DFT results

Formula & Space group & Case & Method & Remark & Result \\
\hline
CoNiRhSe$_{4}$ & Cm, No. 8 & - & BEEF-vdW & - & N(E) within ~0.2 eV of E$_{F}$ 0.637 states/eV per atom \\
CuPbF$_{6}$ & P-31c, No. 163 & - & SevenNet-0 (machine-learned potential) & - & elastic stiffness coefficient c$_{44}$ 23.87 GPa; VRH Poisson's ratio 0.197; aggregate compressional wave velocity V$_{P}$ 3.002 km s⁻¹; polycrystalline transverse sound velocity 1.844 km s⁻¹; elastic Debye temperature θ$_{D}$ 246.1 K \\
Ga$_{3}$AlN$_{3}$Sb & Pm, No. 6 & - & optPBE-vdW & doubtful: it includes the strain energy of another functional's geometry & ΔH$_{f}$ -0.35 eV/atom \\
Mg$_{2}$Mn$_{2}$S$_{3}$Se & R3m, No. 160 & - & DFT-r2SCAN & not the ground state & reciprocal of the direction-averaged inverse hole effective mass 0.519 mₑ; largest local magnetic moment (spin contribution) 4.438 Bohr magnetons \\
Sc$_{3}$O & P6$_{3}$22, No. 182 & +1.5% (0001) biaxial strain & DFT-r2SCAN & - & volume per atom 18.4 Å3/atom \\
LuVPO & Pmma & +2% biaxial strain in the (100) plane, other dimensions held & DFT-PBEsol & - & largest local magnetic moment (spin contribution) 1.690 Bohr magnetons; E$_{strain}$ 10.86 meV/atom; average in-plane normal stress (+ tensile, − compressive) 5.085 GPa \\
NaRhF6 & R-3 & - & DFT-PBEsol & doubtful: the cells may be in different spin or electronic states, so their differences needn't come from the stated change & N(E) within ~0.2 eV of E$_{F}$ 0.917 states/eV per atom \\
C$_{4}$Cl$_{3}$CoO$_{4}$Pb & R3, No. 146 & - & r2SCAN+rVV10 & - & electron effective mass 2.13 mₑ \\
Cr$_{3}$NiP$_{4}$ & P-1, No. 2 & - & DFT-PBEsol & not the ground state & volume per atom 11.9 Å3/atom \\
Sc$_{2}$Ge$_{3}$ & Immm, No. 71 & - & DFT-PBEsol & - & ΔH$_{f}$ -0.71 eV/atom \\
Tm$_{2}$PdPtP$_{2}$ & P-4m2, No. 115 & - & PET-OMat-S (machine-learned potential) & - & elastic stiffness coefficient c$_{44}$ 39.91 GPa; VRH Poisson's ratio 0.350; aggregate compressional wave velocity V$_{P}$ 3.919 km s⁻¹; polycrystalline transverse sound velocity 1.882 km s⁻¹; elastic Debye temperature θ$_{D}$ 231.8 K \\
ZrPt3Se6Te2 & P3m1 & - & rev-vdW-DF2 & - & volume per atom 23.1 Å3/atom \\
IrNiFe2Ag3 & Cm & - & SevenNet-l3i5 (machine-learned potential) & - & lowest optical phonon frequency at Γ (imaginary shown as negative) 55.46 cm⁻¹ \\
CdCrSi4O10 & P4/ncc & - & DFT-HSE06 & - & electron effective mass 0.53 mₑ \\
Ba$_{2}$FeIr$_{4}$Ge$_{3}$ & P-4m2, No. 115 & - & LAK & doubtful: it includes the strain energy of another functional's geometry & ΔH$_{f}$ -0.49 eV/atom \\
Al5B2P2As5 & R3m & - & vdW-DF-C09 & - & electron effective mass 0.27 mₑ \\
Ba6MgPbO2 & Fm-3m & +1% biaxial strain in the (001) plane & DFT-r2SCAN & - & D$_{calc}$ 5.270 g/cm3; avg. NN distance r$_{NN}$ 2.997 Å; minimum first-shell coordination distance d$_{min}$ of Ba 2.741 Å; distance from barium to the furthest atom in its first coordination sphere 2.795 Å; strain perpendicular to the (001) plane -0.973 % \\
B19 TiPt & Pmma, No. 51 & +4.5% uniaxial deformation along [010] & DFT-r2SCAN & - & reflectivity at 589 nm 48.79 %; refractive index n (λ = 589 nm) 3.291; extinction coefficient at 589 nm 2.701; refractive index n (λ = 193 nm) 1.506; extinction coefficient at 193 nm 2.509 \\
Co$_{2}$Pt & Cmcm, No. 63 & two-up, two-down spin sequence & DFT-PBEsol & - & net magnetic moment μ 0.00 μB per atom \\
CaRh$_{3}$Ge$_{2}$ & P6/mmm, No. 191 & -2% uniaxial deformation along [0001] & OFR2 & doubtful: the k-mesh, or the interpolation on it, may be too coarse & N(E) within ~0.2 eV of E$_{F}$ 0.309 states/eV per atom \\
CuO & Cmce & - & DFT-HSE06 & - & calculated E$_{g}$ 0.00 eV \\
Hf$_{5}$Zn$_{3}$ & P4/mmm, No. 123 & - & DFT-r2SCAN & - & N(E) within ~0.2 eV of E$_{F}$ 0.578 states/eV per atom \\
In3GaTe4 & - & sheet, +1.5% uniaxial strain along a shortest lattice vector & DFT-PBEsol & - & E$_{strain}$ 1.152 meV/atom; uniaxial stress (tension positive) 0.649 N/m \\
ScNbMnFe & P4$_{2}$/mmc, No. 131 & +3% (001) biaxial strain & AM05 & - & net magnetic moment μ 0.14 μB per atom \\